Computed values

Q: What does SevenNet-l3i5 (machine-learned potential) give for orthorhombic niobium zirconium titanium nitride (NbZr2TiN4) in Pmm2?
A: The shear modulus (Hill average) is 139.8 GPa, the Young's modulus (Hill average) is 356.3 GPa, the Poisson's ratio (Hill average) is 0.274, the longitudinal speed of sound in a polycrystal is 7.987 km/s, the transverse speed of sound in a polycrystal is 4.456 km/s and the elastic Debye temperature is 660.6 K.

Q: What does SevenNet-l3i5 (machine-learned potential) give for orthorhombic LaYCo2Ge2Si4 in Amm2?
A: The shear modulus (Hill average) is 33.65 GPa, the Young's modulus (Hill average) is 91.92 GPa, the Poisson's ratio (Hill average) is 0.366, the longitudinal speed of sound in a polycrystal is 5.204 km/s, the transverse speed of sound in a polycrystal is 2.393 km/s and the elastic Debye temperature is 311.9 K.

Task: estimate the PET-MAD-S 1.6 (machine-learned potential) result for K2CaCdBiSb in I212121.
Answer: shear modulus (Hill average) 13.26 GPa, Young's modulus (Hill average) 32.71 GPa, highest zone-centre vibration of the computed cell 204.1 cm⁻¹, energy of mixing from K2CaCdSb2 and K2CaCdBi2 in the P-4m2 structure -1.534 meV/atom, Poisson's ratio (Hill average) 0.233 and longitudinal speed of sound in a polycrystal 2.955 km/s

Q: What does SevenNet-0 (machine-learned potential) give for monoclinic intermetallic CoNi2Pt3Cu6 in C2/m?
A: The shear modulus (Hill average) is 45.64 GPa, the Young's modulus (Hill average) is 126.9 GPa, the highest zone-centre vibration of the computed cell is 269.4 cm⁻¹, the energy of mixing from CoPtCu2 and NiPtCu2 in the R-3m structure is 7.423 meV/atom, the Poisson's ratio (Hill average) is 0.390 and the longitudinal speed of sound in a polycrystal is 4.541 km/s.

Q: What does PET-OMat-S (machine-learned potential) give for tetragonal copper indium aluminum sulfide (CuIn4AlS8) in P-42m?
A: The shear modulus (Hill average) is 19.47 GPa, the Young's modulus (Hill average) is 49.05 GPa, the elastic constant C11 is 52.18 GPa, the elastic constant C12 is 28.73 GPa, the elastic constant C13 is 25.19 GPa and the elastic constant C33 is 45.35 GPa.

Q: What does SevenNet-0 (machine-learned potential) give for trigonal ScHf3C2S2 in P3m1?
A: The shear modulus (Hill average) is 81.46 GPa, the Young's modulus (Hill average) is 209.0 GPa, the elastic constant C11 is 253.3 GPa, the elastic constant C12 is 89.89 GPa, the elastic constant C13 is 116.0 GPa and the elastic constant C33 is 304.5 GPa.

Q: What does PET-OMat-S (machine-learned potential) give for TaVMn in Imma?
A: The shear modulus (Hill average) is 73.79 GPa, the Young's modulus (Hill average) is 198.2 GPa, the Poisson's ratio (Hill average) is 0.343, the longitudinal speed of sound in a polycrystal is 5.249 km/s, the transverse speed of sound in a polycrystal is 2.565 km/s and the elastic Debye temperature is 354.6 K.

Q: What does PET-OMat-S (machine-learned potential) give for orthorhombic intermetallic RuRh2Al4 in Cmmm?
A: The shear modulus (Hill average) is 79.31 GPa, the Young's modulus (Hill average) is 203.7 GPa, the Poisson's ratio (Hill average) is 0.284, the longitudinal speed of sound in a polycrystal is 6.334 km/s, the transverse speed of sound in a polycrystal is 3.477 km/s and the elastic Debye temperature is 467.9 K.

Q: What does SevenNet-0 (machine-learned potential) give for trigonal lanthanum gold indium oxide (LaAu2InO4) in P-3m1?
A: The shear modulus (Hill average) is 14.84 GPa, the Young's modulus (Hill average) is 42.17 GPa, the elastic constant C11 is 112.7 GPa, the elastic constant C12 is 66.67 GPa, the elastic constant C13 is 70.30 GPa and the elastic constant C33 is 182.1 GPa.

Q: What does PET-OMat-S (machine-learned potential) give for orthorhombic SnGeSi2O8 in Cmmm?
A: The shear modulus (Hill average) is 134.9 GPa, the Young's modulus (Hill average) is 337.1 GPa, the Poisson's ratio (Hill average) is 0.249, the longitudinal speed of sound in a polycrystal is 8.613 km/s, the transverse speed of sound in a polycrystal is 4.976 km/s and the elastic Debye temperature is 775.5 K.

Task: estimate the MACE-MPA-0 (machine-learned potential) result for tetragonal intermetallic PdNiCuGa in I-4m2.
Answer: shear modulus (Hill average) 48.96 GPa, Young's modulus (Hill average) 132.9 GPa, elastic constant C11 197.3 GPa, elastic constant C12 119.4 GPa, elastic constant C13 145.5 GPa and elastic constant C33 188.5 GPa

Task: estimate the SevenNet-0 (machine-learned potential) result for cubic barium zinc germanide (Ba2ZnGe) in Fm-3m.
Answer: shear modulus (Hill average) 7.90 GPa, Young's modulus (Hill average) 20.99 GPa, elastic constant C11 27.23 GPa, elastic constant C12 17.02 GPa, elastic constant C44 10.58 GPa and Poisson's ratio (Hill average) 0.329

Q: What does PET-OMat-S (machine-learned potential) give for Mo8FeW in P-1 (remark: not the ground state)?
A: The shear modulus (Hill average) is 102.1 GPa, the Young's modulus (Hill average) is 266.7 GPa, the Poisson's ratio (Hill average) is 0.306, the longitudinal speed of sound in a polycrystal is 5.808 km/s, the transverse speed of sound in a polycrystal is 3.072 km/s and the elastic Debye temperature is 410.4 K.

Q: What does Stillinger-Weber (force field) give for monoclinic HgZn3SeTe2S in Pm?
A: The shear modulus (Hill average) is 27.34 GPa, the Young's modulus (Hill average) is 72.76 GPa, the highest zone-centre vibration of the computed cell is 417.0 cm⁻¹, the energy of mixing from HgZn3SeTe3 and HgZn3SeS3 in the Pmm2 structure is 14.37 meV/atom, the Poisson's ratio (Hill average) is 0.331 and the longitudinal speed of sound in a polycrystal is 4.200 km/s.

Task: estimate the rigid-ion Morse (force field) result for tetragonal Mg4Zn2GeO8 in I4/mmm.
Answer: shear modulus (Hill average) 87.89 GPa, Young's modulus (Hill average) 220.9 GPa, highest zone-centre vibration of the computed cell 811.5 cm⁻¹, energy of mixing from Mg6GeO8 and Zn6GeO8 in the Fm-3m structure 2.143 meV/atom, Poisson's ratio (Hill average) 0.257 and longitudinal speed of sound in a polycrystal 7.522 km/s

Q: What does DFT-PBEsol give for monoclinic sodium lithium tin oxide (NaLiSnO3) in C2?
A: The shear modulus (Hill average) is 26.39 GPa, the Young's modulus (Hill average) is 69.50 GPa, the highest zone-centre vibration of the computed cell is 677.5 cm⁻¹, the Poisson's ratio (Hill average) is 0.317, the longitudinal speed of sound in a polycrystal is 4.936 km/s and the transverse speed of sound in a polycrystal is 2.556 km/s.

Task: estimate the GFN1-xTB (tight binding) result for trigonal Ga3Al2BAs6 in P3m1.
Answer: shear modulus (Hill average) 30.24 GPa, Young's modulus (Hill average) 79.38 GPa, elastic constant C11 111.9 GPa, elastic constant C12 54.61 GPa, elastic constant C13 41.25 GPa and elastic constant C33 137.7 GPa

Task: estimate the PET-MAD-S 1.6 (machine-learned potential) result for ScAsS2 in P1.
Answer: shear modulus (Hill average) 16.18 GPa, Young's modulus (Hill average) 41.36 GPa, Poisson's ratio (Hill average) 0.278, longitudinal speed of sound in a polycrystal 4.066 km/s, transverse speed of sound in a polycrystal 2.255 km/s and elastic Debye temperature 259.3 K

Q: What does PET-MAD-S 1.6+D3(BJ) (machine-learned potential) give for tetragonal potassium zinc aluminum sulfide (KZn2AlS4) in I-42m?
A: The shear modulus (Hill average) is 15.22 GPa, the Young's modulus (Hill average) is 41.36 GPa, the elastic constant C11 is 100.2 GPa, the elastic constant C12 is 57.93 GPa, the elastic constant C13 is 47.30 GPa and the elastic constant C33 is 39.35 GPa.

Q: What does GFN1-xTB (tight binding) give for SnGeSi4 in I-4m2?
A: The shear modulus (Hill average) is 32.62 GPa, the Young's modulus (Hill average) is 85.97 GPa, the elastic constant C11 is 129.8 GPa, the elastic constant C12 is 43.84 GPa, the elastic constant C13 is 63.12 GPa and the elastic constant C33 is 108.0 GPa.

Task: estimate the SevenNet-l3i5 (machine-learned potential) result for orthorhombic intermetallic NbTaMo4 in Cmmm.
Answer: shear modulus (Hill average) 44.59 GPa, Young's modulus (Hill average) 125.5 GPa, Poisson's ratio (Hill average) 0.408, longitudinal speed of sound in a polycrystal 5.112 km/s, transverse speed of sound in a polycrystal 2.017 km/s and elastic Debye temperature 266.7 K

Q: What does MACE-MPA-0+D3(BJ) (machine-learned potential) give for SnPbTi2O6 in I4mm?
A: The shear modulus (Hill average) is 32.82 GPa, the Young's modulus (Hill average) is 80.60 GPa, the highest zone-centre vibration of the computed cell is 809.3 cm⁻¹, the energy of mixing from PbTiO3 and SnTiO3 in the P4mm structure is -7.623 meV/atom, the Poisson's ratio (Hill average) is 0.228 and the longitudinal speed of sound in a polycrystal is 3.884 km/s.

Task: estimate the PET-OMAD-S (machine-learned potential) result for SrAgPd2Ga in I-4m2.
Answer: shear modulus (Hill average) 17.57 GPa, Young's modulus (Hill average) 49.17 GPa, elastic constant C11 96.31 GPa, elastic constant C12 60.41 GPa, elastic constant C13 79.74 GPa and elastic constant C33 125.5 GPa

Q: What does MACE-MPA-0 (machine-learned potential) give for triclinic CoHgC4N4Se3S in P1?
A: The shear modulus (Hill average) is 4.96 GPa, the Young's modulus (Hill average) is 12.59 GPa, the Poisson's ratio (Hill average) is 0.271, the longitudinal speed of sound in a polycrystal is 2.219 km/s, the transverse speed of sound in a polycrystal is 1.245 km/s and the elastic Debye temperature is 144.1 K.

Q: What does PET-OMAD-S (machine-learned potential) give for rhombohedral indium gallium selenide (InGaSe2) in R-3m?
A: The shear modulus (Hill average) is 20.80 GPa, the Young's modulus (Hill average) is 54.93 GPa, the elastic constant C11 is 79.97 GPa, the elastic constant C12 is 37.39 GPa, the elastic constant C13 is 38.55 GPa and the elastic constant C33 is 71.29 GPa.

Task: estimate the MACE-MPA-0+D3(BJ) (machine-learned potential) result for Ga4Te3Se in P3m1.
Answer: shear modulus (Hill average) 19.32 GPa, Young's modulus (Hill average) 48.20 GPa, elastic constant C11 73.72 GPa, elastic constant C12 24.22 GPa, elastic constant C13 14.28 GPa and elastic constant C33 44.80 GPa

Task: estimate the PET-OMAD-S (machine-learned potential) result for orthorhombic intermetallic Sr2PdPtCd6 in Amm2.
Answer: shear modulus (Hill average) 16.33 GPa, Young's modulus (Hill average) 44.58 GPa, Poisson's ratio (Hill average) 0.365, longitudinal speed of sound in a polycrystal 3.097 km/s, transverse speed of sound in a polycrystal 1.429 km/s and elastic Debye temperature 166.4 K

Q: What does SevenNet-l3i5+D3(BJ) (machine-learned potential) give for orthorhombic SrHfSi2O7 in Cmcm?
A: The shear modulus (Hill average) is 43.07 GPa, the Young's modulus (Hill average) is 112.7 GPa, the Poisson's ratio (Hill average) is 0.309, the longitudinal speed of sound in a polycrystal is 5.559 km/s, the transverse speed of sound in a polycrystal is 2.925 km/s and the elastic Debye temperature is 413.9 K.

Q: What does PET-OMAD-S (machine-learned potential) give for tetragonal cobalt platinum silicide (CoPtSi4) in P4/mmm?
A: The shear modulus (Hill average) is 54.62 GPa, the Young's modulus (Hill average) is 147.6 GPa, the highest zone-centre vibration of the computed cell is 416.1 cm⁻¹, the Poisson's ratio (Hill average) is 0.351, the longitudinal speed of sound in a polycrystal is 5.743 km/s and the transverse speed of sound in a polycrystal is 2.749 km/s.

Q: What does PET-OMat-S (machine-learned potential) give for monoclinic rubidium tin magnesium telluride (Rb2SnMg2Te4) in C2/m?
A: The shear modulus (Hill average) is 10.03 GPa, the Young's modulus (Hill average) is 25.42 GPa, the Poisson's ratio (Hill average) is 0.267, the longitudinal speed of sound in a polycrystal is 2.745 km/s, the transverse speed of sound in a polycrystal is 1.548 km/s and the elastic Debye temperature is 153.3 K.

Q: What does PET-OMat-S (machine-learned potential) give for monoclinic strontium calcium indium arsenide (SrCa2In2As4) in C2/m?
A: The shear modulus (Hill average) is 20.76 GPa, the Young's modulus (Hill average) is 51.87 GPa, the highest zone-centre vibration of the computed cell is 210.1 cm⁻¹, the energy of mixing from Sr3In2As4 and Ca3In2As4 in the C2/m structure is 5.980 meV/atom, the Poisson's ratio (Hill average) is 0.249 and the longitudinal speed of sound in a polycrystal is 3.798 km/s.

Task: estimate the DFT-PBEsol result for trigonal In6NP5 in P3m1.
Answer: shear modulus (Hill average) 30.97 GPa, Young's modulus (Hill average) 81.12 GPa, elastic constant C11 116.0 GPa, elastic constant C12 50.07 GPa, elastic constant C13 43.23 GPa and elastic constant C33 135.5 GPa